Relaxed structures from a DFT study of interstitial O near the interface of Al2O3 on Ge(001)

They can include metastable forms and reference structures, such as a clean host or a free molecule. Learned potentials proposed many of the starting structures, and made any amorphous part.

A periodic cell (Al104Ge192H8O181), relaxed in HSE06:
485
Lattice="11.3521 11.3521 0 -11.3521 11.3521 0 0.9681 0.4424 29.8057" pbc="T T T"
O -2.832 8.749 0.071
O 8.538 8.735 0.069
Ge -6.356 10.563 0.427
Ge 5 10.63 0.366
Ge -9.304 13.313 0.518
Ge 2.038 13.321 0.521
Ge -6.982 15.597 0.473
Ge 4.375 15.593 0.48
Ge -0.791 4.891 0.701
Ge -3.901 12.784 0.668
Ge 7.466 12.803 0.657
Ge -0.775 16.242 0.739
Ge 1.045 6.56 0.786
Ge -3.898 7.458 0.812
Ge 7.455 7.459 0.81
Ge 1.063 17.911 0.806
Ge -1.488 9.717 0.856
Ge -1.478 21.063 0.857
Ge 0.272 3.054 1.89
Ge 3.048 5.773 1.927
Ge 5.828 8.881 1.893
Ge -8.019 11.655 1.9
Ge 3.334 11.676 1.881
Ge -5.394 14.305 1.908
Ge 5.967 14.304 1.914
Ge 0.284 14.405 1.931
Ge -5.527 8.805 1.98
Ge 3.063 17.107 1.956
Ge -2.523 5.86 2.088
Ge 0.233 8.493 2.063
Ge -2.529 17.205 2.105
Ge 0.237 19.838 2.075
Ge -2.587 11.436 2.17
Ge 8.766 11.432 2.16
Ge 4.416 7.391 3.197
Ge -9.605 10.125 3.228
Ge 1.728 10.16 3.208
Ge -6.893 7.265 3.331
Ge -1.075 1.564 3.369
Ge 1.721 4.332 3.427
Ge -4.027 4.421 3.364
Ge -1.102 12.936 3.389
Ge -4.068 15.788 3.373
Ge -4.026 10.023 3.529
Ge 7.32 10.025 3.518
Ge -6.721 12.956 3.49
Ge 4.621 12.961 3.486
Ge 1.747 15.677 3.468
Ge -1.186 7.247 3.602
Ge -1.184 18.594 3.615
Ge 5.863 6.023 4.617
Ge 3.057 8.726 4.744
Ge -2.56 2.984 4.771
Ge -5.424 5.865 4.784
Ge -8.278 8.685 4.772
Ge -11.004 11.491 4.778
Ge 0.34 11.515 4.776
Ge -2.593 14.348 4.8
Ge 0.292 5.767 4.858
Ge -5.377 11.491 4.919
Ge 5.972 11.502 4.901
Ge -8.243 14.298 4.856
Ge 3.154 14.313 4.904
Ge 0.295 17.11 4.874
Ge -2.592 8.667 4.966
Ge 8.741 8.652 4.968
Ge 4.338 4.708 5.986
Ge -1.147 4.37 6.245
Ge 1.651 7.295 6.216
Ge -6.837 10.055 6.245
Ge -1.08 10.094 6.247
Ge 4.51 10.068 6.231
Ge 1.687 18.598 6.242
Ge -1.116 21.457 6.244
Ge -4.011 7.214 6.302
Ge 7.3 7.188 6.281
Ge -3.858 12.823 6.29
Ge -9.632 12.883 6.285
Ge 1.73 12.885 6.284
Ge 7.414 12.925 6.266
Ge -1.15 15.716 6.26
Ge 4.557 15.786 6.257
O -5.602 15.476 6.871
Ge 0.267 2.964 7.671
Ge -2.551 5.791 7.677
Ge 3.047 5.903 7.655
Ge -5.418 8.661 7.691
Ge 0.266 8.661 7.678
Ge 5.925 8.66 7.671
Ge -8.218 11.457 7.694
Ge -2.456 11.454 7.718
Ge 3.138 11.462 7.697
Ge 8.83 11.51 7.691
Ge 0.279 14.314 7.679
Ge 5.975 14.348 7.673
Ge -2.583 17.115 7.68
Ge 3.127 17.19 7.672
Ge 0.261 19.999 7.673
Ge -5.102 14.137 7.911
Ge -1.121 1.566 9.122
Ge -3.946 4.38 9.102
Ge 1.694 4.404 9.076
Ge -1.144 7.22 9.11
Ge 4.545 7.22 9.081
Ge 1.719 10.041 9.089
Ge -3.958 10.063 9.103
Ge 7.379 10.071 9.084
Ge -6.807 12.867 9.14
Ge -1.081 12.901 9.143
Ge 4.563 12.902 9.099
Ge 1.705 15.753 9.09
Ge -1.165 18.563 9.095
Ge 4.53 18.598 9.104
Ge 1.691 21.407 9.082
Ge -3.809 15.686 9.247
Ge 3.091 2.951 10.514
Ge 0.299 5.813 10.544
Ge -2.565 8.637 10.546
Ge 3.114 8.617 10.503
Ge 8.778 8.642 10.528
Ge 0.348 11.477 10.517
Ge 6.006 11.511 10.543
Ge 11.668 11.495 10.501
Ge 3.098 14.292 10.515
Ge 8.802 14.318 10.544
Ge -5.351 17.148 10.463
Ge 0.3 17.173 10.54
Ge 5.986 17.178 10.47
Ge 3.095 20 10.507
Ge -5.334 11.497 10.572
Ge -2.434 14.289 10.652
Ge 4.57 4.386 11.829
Ge 4.567 15.742 11.825
Ge -6.836 10.068 11.889
Ge -1.118 10.108 11.889
Ge 4.517 10.068 11.871
Ge 10.223 10.111 11.878
Ge 1.687 1.527 11.999
Ge -1.095 4.346 11.951
Ge -4.002 7.206 11.967
Ge 7.349 7.205 11.953
Ge 1.7 7.262 11.982
Ge -3.896 12.896 12.047
Ge 1.708 12.871 12.015
Ge 7.435 12.907 12.018
Ge -1.019 15.704 12.017
Ge 1.696 18.626 11.98
Ge -2.515 5.775 13.333
Ge 3.18 5.765 13.264
Ge -5.487 8.652 13.322
Ge 5.868 8.655 13.309
Ge -5.404 14.393 13.322
Ge 5.94 14.394 13.318
Ge -2.507 17.131 13.331
Ge 3.181 17.124 13.261
Ge 0.273 8.766 13.363
Ge -8.21 11.434 13.396
Ge 3.152 11.418 13.402
Ge -2.389 11.49 13.445
Ge 8.951 11.505 13.421
Ge 0.266 20.128 13.359
Ge 0.208 2.871 13.464
Ge 0.257 14.216 13.508
Ge -4.004 10.083 14.614
Ge 7.349 10.089 14.601
Ge 1.802 4.31 14.652
Ge -1.167 7.312 14.693
Ge -6.701 12.847 14.726
Ge 4.655 12.841 14.727
Ge 1.834 15.67 14.679
Ge -1.165 18.67 14.694
Ge 4.478 7.195 14.761
Ge -3.878 15.675 14.785
Ge 7.468 15.669 14.784
Ge 4.478 18.544 14.768
Ge 1.651 10.146 14.924
Ge 1.647 21.504 14.92
Ge 10.126 12.979 15.145
Ge -1.215 12.977 15.159
Ge 0.417 5.891 15.837
Ge 0.422 17.249 15.837
Ge -5.082 6.045 16.006
Ge 6.273 6.053 16.001
Ge -2.806 8.573 16.048
Ge 8.548 8.582 16.043
Ge -4.906 11.842 15.985
Ge 6.451 11.839 15.985
Ge -8.247 14.139 16.115
Ge 3.123 14.135 16.129
Ge 2.784 8.351 16.164
Ge 2.784 19.708 16.163
Ge -3.427 13.823 16.394
Ge 7.925 13.82 16.395
Ge 0.577 0.437 16.572
Ge 0.582 11.787 16.578
O -3.894 7.238 16.684
O 7.456 7.25 16.678
O 1.504 7.06 16.826
O 1.505 18.419 16.828
H -0.304 5.21 17.016
H -0.303 16.569 17.015
O 1.769 1.905 17.094
O 1.775 13.257 17.099
O -2.251 9.487 17.393
O 9.095 9.498 17.39
H -5.426 11.484 17.364
H 5.929 11.475 17.361
O -4.966 14.486 17.381
O 6.39 14.487 17.384
O -7.758 9.115 17.471
O 3.593 9.11 17.473
O 3.587 3.538 17.65
O 5.792 5.839 17.725
O 3.598 14.879 17.668
O 5.79 17.187 17.73
O 0.363 10.987 18.085
O -2.644 13.671 18.062
O 8.71 13.669 18.062
O 0.36 22.34 18.08
O -4.871 9.148 18.211
O 6.48 9.151 18.214
Al -6.098 15.568 18.403
Al 5.256 15.565 18.412
Al 1.842 3.143 18.578
Al 0.988 6.747 18.589
Al -4.749 7.344 18.553
Al 6.603 7.347 18.551
Al 1.844 14.493 18.582
Al 0.992 18.1 18.591
Al -6.564 9.169 18.694
Al 4.787 9.169 18.696
O 1.69 5.081 18.806
O 1.694 16.433 18.805
O 0.06 3.054 18.985
Al -2.997 9.358 18.999
Al 8.355 9.36 18.998
Al -4.301 13.748 18.984
Al 7.053 13.745 18.985
O 0.06 14.406 18.985
O 1.26 8.313 19.188
O -5.558 12.601 19.21
O 5.796 12.598 19.208
O 1.262 19.668 19.189
O -0.602 6.194 19.33
O -0.6 17.547 19.33
O -3.209 7.565 19.395
Al 0.346 9.769 19.384
O -3.208 18.918 19.391
Al 0.347 21.124 19.381
Al -1.485 13.567 19.543
Al 9.868 13.566 19.543
O -6.29 7.67 19.577
O 5.062 7.67 19.578
O -4.756 15.284 19.735
O 6.597 15.279 19.741
O 4.366 4.77 19.828
O -1.286 9.151 19.84
O 4.367 16.123 19.836
O -1.285 20.504 19.836
O -6.893 10.385 19.929
O 4.458 10.385 19.931
Al -0.154 4.569 20.033
Al -0.154 15.922 20.033
O -3.636 10.644 20.055
O 7.717 10.643 20.058
O 2.494 3.005 20.227
Al -5.32 11.275 20.219
Al 6.033 11.273 20.22
O 2.492 14.358 20.232
Al 2.709 4.919 20.33
Al -1.563 7.423 20.33
O -3.24 13.229 20.349
O 8.113 13.228 20.349
Al 2.709 16.271 20.333
Al -1.562 18.777 20.328
O -1.083 12.045 20.557
O 10.27 12.044 20.558
O -1.587 3.729 20.679
O 1.362 10.686 20.696
O -1.587 15.081 20.679
O 1.363 22.04 20.693
O 2.953 6.567 21.083
Al -8.252 10.467 21.089
Al 3.1 10.468 21.091
Al -5.732 15.771 21.138
Al 5.62 15.769 21.144
O 2.952 17.92 21.083
O 1.061 4.957 21.276
Al 4.524 7.487 21.266
O 1.061 16.31 21.276
Al 4.525 18.839 21.265
Al -2.8 11.657 21.351
Al 8.554 11.657 21.352
Al -2.948 14.463 21.606
Al 8.403 14.463 21.605
O 5.652 6.118 21.697
O -0.191 7.361 21.717
Al 0.273 11.785 21.653
Al 11.627 11.785 21.651
O 5.652 17.469 21.7
O -0.19 18.715 21.716
O -2.579 6.968 21.819
O -2.578 18.321 21.817
Al 2.728 2.382 21.873
Al 1.392 6.601 21.921
Al 2.727 13.735 21.877
Al 1.392 17.954 21.922
O -7.837 8.982 22.004
O 3.515 8.982 22.005
O -5.091 11.505 21.993
O 6.261 11.505 21.993
O -7.901 11.997 22.012
O 3.451 11.997 22.015
O -5.109 8.5 22.113
O 6.244 8.501 22.112
O -6.785 14.642 22.062
O 4.566 14.64 22.067
O 0.974 1.885 22.322
Al -4.281 6.969 22.283
Al 7.071 6.969 22.28
O 0.973 13.236 22.325
O -4.091 15.562 22.33
O 7.26 15.56 22.333
O -2.538 13.017 22.572
O 8.814 13.018 22.573
O -2.852 10.33 22.674
O 8.501 10.332 22.677
Al -1.317 7.093 23.054
Al -4.592 9.859 23.105
Al 6.761 9.861 23.105
Al -6.446 11.939 23.06
Al 4.906 11.94 23.061
Al -1.317 18.446 23.053
O -0.077 10.881 23.153
O 11.276 10.881 23.153
O 2.58 3.239 23.495
O 2.578 14.591 23.5
O 1.704 6.692 23.582
O 1.704 18.042 23.582
Al -7.498 9.057 23.76
Al 3.855 9.058 23.76
Al -7.052 14.798 23.808
Al 4.299 14.797 23.813
O -6.241 10.366 23.866
O 5.112 10.367 23.867
O -3.963 17.782 23.949
Al 0.901 2.684 24.045
O -3.964 6.429 23.951
Al -1.59 10.24 23.963
Al 9.763 10.242 23.965
Al 0.898 14.036 24.049
Al -4.244 15.929 24.089
Al 7.106 15.928 24.093
O -0.975 5.777 24.229
O -1.348 8.448 24.172
O -0.976 17.13 24.228
O -1.346 19.801 24.171
O -6.525 13.166 24.309
Al -2.486 13.179 24.285
O 4.827 13.166 24.313
Al 8.867 13.179 24.285
O -1.055 2.886 24.419
O 4.427 7.585 24.383
O -1.057 14.238 24.419
O 4.426 18.937 24.388
O -3.982 14.106 24.549
O -6.051 16.113 24.522
O 5.3 16.113 24.526
O -8.764 10.013 24.636
O 2.589 10.017 24.634
Al 1.046 10.907 24.56
O 7.371 14.106 24.553
Al 1.048 22.259 24.559
Al 0.768 5.916 24.721
Al 0.768 17.268 24.722
O -4.221 9.105 24.831
O 7.134 9.107 24.831
O 1.318 1.227 25.049
O -2.323 11.555 24.982
O 9.03 11.557 24.987
O 1.315 12.579 25.052
O 0.873 4.232 25.173
O 0.867 15.584 25.177
Al -1.422 4.387 25.381
Al 4.895 6.33 25.433
Al -3.72 7.456 25.37
Al 7.634 7.457 25.367
Al -1.422 15.739 25.381
Al 4.892 17.681 25.437
O -0.138 10.058 25.578
O -0.138 21.413 25.576
O -3.199 4.698 25.66
O -3.2 16.049 25.658
Al -0.641 8.249 25.931
Al -0.64 19.602 25.928
O 0.663 6.979 26.132
Al -6.178 12.808 26.051
Al 5.175 12.809 26.054
O 0.663 18.332 26.132
O -4.774 11.718 26.166
O 6.58 11.72 26.17
Al -4.94 9.965 26.259
Al 6.417 9.966 26.259
Al -4.049 14.574 26.302
Al 7.304 14.574 26.307
O -2.315 7.628 26.401
Al -8.112 10.144 26.36
Al 3.241 10.148 26.357
O -2.313 18.981 26.398
O -5.021 6.873 26.467
O 6.332 6.875 26.464
O -7.637 11.929 26.461
O 3.714 11.933 26.465
O 2.753 3.094 26.669
O 3.76 5.873 26.714
Al -2.959 11.66 26.711
Al 8.396 11.664 26.718
O 2.747 14.448 26.675
O 3.756 17.225 26.719
Al -9.237 12.789 26.753
Al 2.111 12.791 26.757
O -5.683 14.308 26.811
O 5.671 14.309 26.813
Al 0.904 3.834 26.948
O -6.481 9.6 26.947
O 4.873 9.605 26.943
O -2.833 13.481 26.868
O 8.523 13.486 26.875
O -0.905 4.05 27.035
O 2.757 8.508 26.952
Al 0.896 15.185 26.953
O -0.913 15.4 27.039
O 2.751 19.86 26.963
O -9.667 10.969 27.216
O 1.683 10.969 27.217
Al 2.139 6.838 27.256
O -3.446 9.952 27.311
O 7.909 9.954 27.316
Al 2.133 18.189 27.265
Al -0.098 10.564 27.425
Al -0.096 21.917 27.425
O 0.575 2.162 27.475
O 0.568 13.513 27.478
Al 3.436 4.356 27.618
O -0.655 8.9 27.643
O -1.38 11.731 27.571
O 9.976 11.734 27.576
Al 3.428 15.711 27.624
O -0.652 20.253 27.639
Al -1.226 13.617 27.748
Al 10.135 13.622 27.748
O 1.758 5.092 27.858
Al -2.383 8.658 27.928
Al 8.973 8.655 27.927
O 1.75 16.446 27.861
Al -4.973 6.825 28.274
Al 6.381 6.828 28.27
Al 3.874 8.62 28.42
Al 3.871 19.966 28.427
H 5.492 10.617 28.818
O -3.366 7.464 28.894
H -5.815 10.511 28.878
O -5.137 16.553 28.877
O 6.219 16.551 28.884
O -3.361 18.812 28.891
O 2.535 7.332 28.957
Al -9.227 11.036 28.982
Al 2.122 11.04 28.983
O -8.769 12.711 28.999
O 2.572 12.717 29.002
O 2.537 18.676 28.97
H -0.419 5.065 29.137
O -6.115 7.794 29.061
O 5.243 7.804 29.056
H -0.385 16.393 29.172
O 0.408 10.779 29.29
O 0.413 22.128 29.29
O 3.939 3.77 29.365
O -8.062 9.923 29.445
O 3.291 9.928 29.438
O -1.789 13.946 29.4
O 9.592 13.965 29.404
O 3.934 15.129 29.37
O 7.281 12.172 29.633
O -4.078 12.108 29.69
